Computed values

Crystal	Symmetry	System	Method	Result
Hf3ZrN	Pm-3m	neutral missing Zr atom (v(Zr)), 35-atom supercell, elemental reference states	SevenNet-0 (machine-learned potential)	E_form 0.67 eV
TiMo3	Fm-3m	-	DFT (PBEsol)	cell volume per atom 15.2 Å3/atom
Ga5AlP4As2	Pm	Sb substituting for P (site 1 of 4), 1 in 8	PET-OMAD-S+D3(BJ) (machine-learned potential)	substitutional energy 0.93 eV
Ba2CrF6	Cmce	-	HSE06 hybrid DFT	E_form -3.63 eV atom⁻¹
GdCuO2(11-20) surface	R-3m	5.4 Å slab	DFT (PBEsol)	γ_surf 1.01 J m-2
Ba6ZrO8	I4/mmm	Sr substituting for Ba, 1 in 12	HSE12	calculated largest energy gap near the Fermi level 4.443 eV; calculated E_gap (HOMO-LUMO) 4.443 eV
LuF3	Pm-3m	neutral missing Lu atom (v(Lu)), 32-atom simulation cell	r2SCAN meta-GGA	M_tot per cell 3 μ_B; largest atomic spin magnetic moment 0.472 μ_B
MnCo5Al4	P4/mmm	neutral missing Al atom (v(Al)) (site 2 of 2), 40-atom simulation cell	r2SCAN+rVV10	DOS within ~0.4 eV of E_F 0.525 states/eV per atom; spin polarisation in the vicinity of the Fermi level 24.80 %; largest atomic spin magnetic moment 3.207 μ_B